| formula | symmetry | method | remark | ΔH_mix relative to ZnTe (F-43m) and HgTe (F-43m) [meV atom⁻¹] |
|---|---|---|---|---|
| ZnHgTe₂ | #115 | Stillinger-Weber (force field) | - | 8.040 |
| Zn₃HgTe₄ | #215 | DFT (LDA) | doubtful: it includes the strain energy of another functional's geometry | 10.96 |